Calculated properties

GdPdIn (P-62m) was studied in r2SCAN, where its ΔE_f equals -0.9 eV per atom.